Computed values

With DFT-r2SCAN, we obtain for triclinic Gd₃AlCrS₇ (P1) a highest phonon frequency of 491 cm-1, a highest longitudinal phonon frequency at gamma of 489 cm-1, a mean phonon frequency of 207 cm-1, a Debye temperature of the mean phonon frequency of 397 K, a widest phonon gap of 65 cm-1 and a zero point energy of 38.5 meV/atom.
Calculations on monoclinic Ga₂S₃ with DFT-r2SCAN yield a highest phonon frequency of 432 cm-1, a highest longitudinal phonon frequency at gamma of 432 cm-1, a mean phonon frequency of 229 cm-1, a Debye temperature of the mean phonon frequency of 439 K, a widest phonon gap of 49 cm-1 and a zero point energy of 42.6 meV/atom. In experiments on Ga2S3 (γ, F-43m), the zone-centre LO phonon is 10.8 THz (298 K, infrared reflectivity).
With r2SCAN+rVV10, we obtain for Ca2SiSe4 (Ama2) a highest phonon frequency of 447 cm-1, a highest longitudinal phonon frequency at gamma of 444 cm-1, a mean phonon frequency of 174 cm-1, a Debye temperature of the mean phonon frequency of 334 K, a widest phonon gap of 138 cm-1 and a zero point energy of 32.4 meV/atom.
Calculations on orthorhombic ordered Mg₀.₇₅Hg₀.₂₅Se (Pmn2₁) with r2SCAN+rVV10 yield a highest phonon frequency of 333 cm-1, a highest longitudinal phonon frequency at gamma of 333 cm-1, a mean phonon frequency of 169 cm-1, a Debye temperature of the mean phonon frequency of 325 K, a widest phonon gap of 97 cm-1 and a zero point energy of 31.5 meV/atom.
With DFT-r2SCAN, we obtain for orthorhombic CaPtSn (Pnma) a highest phonon frequency of 212 cm-1, a mean phonon frequency of 127 cm-1, a Debye temperature of the mean phonon frequency of 244 K, a widest phonon gap of 0 cm-1, a zero point energy of 23.6 meV/atom and an isochoric specific heat at 298 K of 0.204 J/(g K).
Calculations on Cu2HgSiSe4 (I-42m) with DFT-r2SCAN (remark: may be too low, without LO-TO splitting) yield a highest phonon frequency of 419 cm-1.
With DFT-r2SCAN, we obtain for trigonal SrCuTeO₆ (P312) a highest phonon frequency of 709 cm-1, a highest longitudinal phonon frequency at gamma of 707 cm-1, a mean phonon frequency of 365 cm-1, a Debye temperature of the mean phonon frequency of 700 K, a widest phonon gap of 63 cm-1 and a zero point energy of 67.9 meV/atom.
Calculations on orthorhombic ordered Hg₀.₅Cd₀.₅Te (Pmn2₁) with r2SCAN+rVV10 yield a highest phonon frequency of 157 cm-1, a highest longitudinal phonon frequency at gamma of 157 cm-1, a mean phonon frequency of 92 cm-1, a Debye temperature of the mean phonon frequency of 176 K, a widest phonon gap of 9 cm-1 and a zero point energy of 17.1 meV/atom.
With r2SCAN+rVV10, we obtain for trigonal InSiS₃ (P3̄1m) a highest phonon frequency of 591 cm-1, a mean phonon frequency of 252 cm-1, a Debye temperature of the mean phonon frequency of 484 K, a widest phonon gap of 89 cm-1, a zero point energy of 46.9 meV/atom and an isochoric specific heat at 298 K of 0.450 J/(g K).
Calculations on cubic Mg₃Ni₂Ga (Fd3̄m) with DFT-r2SCAN yield a highest phonon frequency of 315 cm-1, a mean phonon frequency of 198 cm-1, a Debye temperature of the mean phonon frequency of 379 K, a widest phonon gap of 0 cm-1, a zero point energy of 36.8 meV/atom and an isochoric specific heat at 298 K of 0.531 J/(g K).
Calculations on tetragonal GaO (P4₁2₁2) with DFT-r2SCAN yield a highest phonon frequency of 815 cm-1, a mean phonon frequency of 340 cm-1, a Debye temperature of the mean phonon frequency of 652 K, a widest phonon gap of 115 cm-1, a zero point energy of 63.2 meV/atom and an isochoric specific heat at 298 K of 0.453 J/(g K).
With r2SCAN+rVV10, we obtain for monoclinic Cs₃Rb₂NpS₆ (C2/m) a highest phonon frequency of 339 cm-1.
With DFT-r2SCAN, we obtain for trigonal Ca₃Al₃SbSi₂O₁₄ (P321) a highest phonon frequency of 1053 cm-1, a highest longitudinal phonon frequency at gamma of 1053 cm-1, a mean phonon frequency of 447 cm-1, a Debye temperature of the mean phonon frequency of 858 K, a widest phonon gap of 32 cm-1 and a zero point energy of 83.2 meV/atom.
Calculations on olivine-type NaEuGeO₄ with DFT-r2SCAN yield a highest phonon frequency of 820 cm-1, a highest longitudinal phonon frequency at gamma of 820 cm-1, a mean phonon frequency of 330 cm-1, a Debye temperature of the mean phonon frequency of 634 K, a widest phonon gap of 120 cm-1 and a zero point energy of 61.4 meV/atom.
With DFT-r2SCAN, we obtain for Ca2BiNbO6 (Cmc21) a highest phonon frequency of 844 cm-1, a mean phonon frequency of 316 cm-1, a Debye temperature of the mean phonon frequency of 606 K, a widest phonon gap of 142 cm-1, a zero point energy of 58.8 meV/atom and an isochoric specific heat at 298 K of 0.419 J/(g K).
With r2SCAN+rVV10, we obtain for MgHgSe2 (P21/m) a highest phonon frequency of 325 cm-1, a highest longitudinal phonon frequency at gamma of 325 cm-1, a mean phonon frequency of 136 cm-1, a Debye temperature of the mean phonon frequency of 261 K, a widest phonon gap of 0 cm-1 and a zero point energy of 25.3 meV/atom.
Calculations on triclinic BaGa₂SiS₆ (P1) with DFT-r2SCAN yield a highest phonon frequency of 557 cm-1, a highest longitudinal phonon frequency at gamma of 556 cm-1, a mean phonon frequency of 235 cm-1, a Debye temperature of the mean phonon frequency of 450 K, a widest phonon gap of 95 cm-1 and a zero point energy of 43.6 meV/atom.
With DFT-r2SCAN, we obtain for hexagonal LaMgPd (P6̄2m) a highest phonon frequency of 264 cm-1, a mean phonon frequency of 123 cm-1, a Debye temperature of the mean phonon frequency of 236 K, a widest phonon gap of 73 cm-1, a zero point energy of 22.9 meV/atom and an isochoric specific heat at 298 K of 0.267 J/(g K).
Calculations on trigonal BaGe₄O₉ (P321) with DFT-r2SCAN yield a highest phonon frequency of 921 cm-1, a mean phonon frequency of 405 cm-1, a Debye temperature of the mean phonon frequency of 778 K, a widest phonon gap of 70 cm-1, a zero point energy of 75.4 meV/atom and an isochoric specific heat at 298 K of 0.437 J/(g K).
With r2SCAN+rVV10, we obtain for orthorhombic TlHgAsS₃ (Cmce) a highest phonon frequency of 383 cm-1, a mean phonon frequency of 155 cm-1, a Debye temperature of the mean phonon frequency of 297 K, a widest phonon gap of 34 cm-1, a zero point energy of 28.8 meV/atom and an isochoric specific heat at 298 K of 0.243 J/(g K).
With r2SCAN+rVV10, we obtain for In2Sn2Se5 (C2/m) (remark: may be too low, without LO-TO splitting) a highest phonon frequency of 245 cm-1.
Calculations on tetragonal GdYV₂O₈ (I4̄m2) with DFT-r2SCAN yield a highest phonon frequency of 962 cm-1, a highest longitudinal phonon frequency at gamma of 953 cm-1, a mean phonon frequency of 384 cm-1, a Debye temperature of the mean phonon frequency of 737 K, a widest phonon gap of 266 cm-1 and a zero point energy of 71.5 meV/atom.
With r2SCAN+U, we obtain for triclinic ZnNi₉O₁₀ (P1̄) a highest phonon frequency of 570 cm-1, a highest longitudinal phonon frequency at gamma of 569 cm-1, a mean phonon frequency of 319 cm-1, a Debye temperature of the mean phonon frequency of 613 K, a widest phonon gap of 0 cm-1 and a zero point energy of 59.4 meV/atom.
With DFT-r2SCAN, we obtain for triclinic Rb₂Zn(H₂P₂O₇)₂·2H₂O (P1̄) a highest phonon frequency of 3493 cm-1, a highest longitudinal phonon frequency at gamma of 3493 cm-1, a mean phonon frequency of 767 cm-1, a Debye temperature of the mean phonon frequency of 1471 K, a widest phonon gap of 901 cm-1 and a zero point energy of 142.6 meV/atom.
With DFT-r2SCAN, we obtain for trigonal YScIrO₆ (P3̄1c) a highest phonon frequency of 736 cm-1, a mean phonon frequency of 361 cm-1, a Debye temperature of the mean phonon frequency of 693 K, a widest phonon gap of 46 cm-1, a zero point energy of 67.2 meV/atom and an isochoric specific heat at 298 K of 0.405 J/(g K).
With DFT-r2SCAN, we obtain for monoclinic Li₃RuO₄ (P2/c) a highest phonon frequency of 763 cm-1, a highest longitudinal phonon frequency at gamma of 745 cm-1, a mean phonon frequency of 376 cm-1, a Debye temperature of the mean phonon frequency of 722 K, a widest phonon gap of 0 cm-1 and a zero point energy of 70.0 meV/atom.
Calculations on trigonal ordered Sc₄.₅Al₁.₅N (P3̄m1) with DFT-r2SCAN yield a highest phonon frequency of 491 cm-1, a mean phonon frequency of 242 cm-1, a Debye temperature of the mean phonon frequency of 464 K, a widest phonon gap of 110 cm-1, a zero point energy of 45.0 meV/atom and an isochoric specific heat at 298 K of 0.599 J/(g K).
Calculations on triclinic V₂Si₄O₁₁ (P1̄) with r2SCAN+U yield a highest phonon frequency of 1281 cm-1, a highest longitudinal phonon frequency at gamma of 1278 cm-1, a mean phonon frequency of 511 cm-1, a Debye temperature of the mean phonon frequency of 980 K, a widest phonon gap of 43 cm-1 and a zero point energy of 95.0 meV/atom.
With DFT-r2SCAN, we obtain for CrVO4-type InPO₄ (Cmcm) a highest phonon frequency of 1202 cm-1, a highest longitudinal phonon frequency at gamma of 1202 cm-1, a mean phonon frequency of 482 cm-1, a Debye temperature of the mean phonon frequency of 924 K, a widest phonon gap of 223 cm-1 and a zero point energy of 89.6 meV/atom.
Calculations on monoclinic TlCuPO₄ (C2/c) with DFT-r2SCAN yield a highest phonon frequency of 1144 cm-1, a highest longitudinal phonon frequency at gamma of 1142 cm-1, a mean phonon frequency of 409 cm-1, a Debye temperature of the mean phonon frequency of 785 K, a widest phonon gap of 182 cm-1 and a zero point energy of 76.1 meV/atom.
With r2SCAN+rVV10, we obtain for hexagonal CsDyS₂ (P6₃/mmc) a highest phonon frequency of 294 cm-1, a highest longitudinal phonon frequency at gamma of 294 cm-1, a mean phonon frequency of 154 cm-1, a Debye temperature of the mean phonon frequency of 295 K, a widest phonon gap of 34 cm-1 and a zero point energy of 28.6 meV/atom.
Calculations on monoclinic PbZrO₃ (Cm) with DFT-r2SCAN yield a highest phonon frequency of 788 cm-1, a highest longitudinal phonon frequency at gamma of 760 cm-1, a mean phonon frequency of 276 cm-1, a Debye temperature of the mean phonon frequency of 529 K, a widest phonon gap of 100 cm-1 and a zero point energy of 51.3 meV/atom.